Computed values

the transition state for the gas-phase protolysis reaction HfI4 + H2O2 → Hf(OOH)I3 + HI (singlet PES) was studied in ωB97X-D3(BJ), where its H···I separation in the nascent bond equals 1.72 Å and its BO_Mayer(H–I) of the forming bond equals 0.73.